Calculated properties

Crystal, Symmetry, Case, measured, Method, Remark, Surface formation energy [J/m2]
RuMo₂Ti₂, "I4/mmm, No. 139", (107) facet, -, r2SCAN meta-GGA, -, 2.89
GaHf, "Cmcm, No. 63", (001) facet, -, r2SCAN meta-GGA, -, 2.09
V₃Hf₂Si, "P6₃/mmc, No. 194", (112̄2) facet, -, r2SCAN meta-GGA, -, 2.15
Sc3Ti2Ge3, P63/mcm, (10-10) surface, -, r2SCAN meta-GGA, -, 1.62
Ru₂AcGe₂, "I4/mmm, No. 139", "(001) facet, same orientation, cut at a different position", -, r2SCAN meta-GGA, -, 1.28
Nb₃B₄, "Immm, No. 71", (017) facet, -, r2SCAN meta-GGA, -, 3.09
YKO₂, "R3̄m, No. 166", (101̄7) facet, -, r2SCAN meta-GGA, -, 0.76
Ir₃Os, "P6₃/mmc, No. 194", (303̄1) facet, -, r2SCAN meta-GGA, -, 2.87
PaTh₃C₄, "P4/mmm, No. 123", (111) facet, -, r2SCAN+rVV10, -, 1.35
HfSc₂CO₂, "P6₃/mmc, No. 194", (101̄0) facet, -, r2SCAN meta-GGA, -, 1.63
Cu₂CaO₂, "I4₁/amd, No. 141", (100) facet, -, r2SCAN meta-GGA, may be polar, 0.98
K2(SH)(SeH), Pm, (100) surface, -, r2SCAN+rVV10, -, 0.19
Ta₄Ti₉NaNS₂₅, "P3, No. 143", (0001) facet, -, r2SCAN meta-GGA, -, 0.06
WAcN₃, "R3c, No. 161", (112̄0) facet, -, r2SCAN+rVV10, -, 1.61
WTaHf₃Si₃N, "P6₃22, No. 182", (213̄1) facet, -, r2SCAN meta-GGA, -, 2.47
Ge₂Si, "I4/mmm, No. 139", (105) facet, -, r2SCAN meta-GGA, -, 1.06
Sr₄GeTe₂, "Pbam, No. 55", (100) facet, -, r2SCAN+rVV10, -, 0.62
La6O8(O2), C2/m, (20-1) surface, -, r2SCAN meta-GGA, -, 0.78
CsCrGeSeS3, R-3, (0001) surface, -, r2SCAN meta-GGA, -, 0.05
Ge₂₈Sb₃, "R3m, No. 160", (101̄1) facet, -, r2SCAN+rVV10, -, 1.08
CoFe₆Mn, "P4/mmm, No. 123", (201) facet, -, r2SCAN meta-GGA, -, 2.50
V, Im-3m, (110) surface, "V (bcc, Im-3m): mean surface energy 2.5 J/m²", r2SCAN meta-GGA, -, 2.64
CaSrKNF₂, "R3m, No. 160", (011̄5) facet, -, r2SCAN meta-GGA, may be polar, 0.54
Ni₂₃Y₆, "Fm3̄m, No. 225", (311) facet, -, r2SCAN meta-GGA, -, 2.02